Simulation summary

HSE06 gives silicon vacancies in 4H-SiC (4H polytype, +2 charge state at the silicon h site) (remark: from a small supercell, whose images affect the defect strongly; a lower structure may have been missed; this charge state may not be the stable one) a vacancy–C distance (3 nearest C atoms) of 2.12 Å and a d(vac–C) for the 4th nearest C atom of 2.15 Å.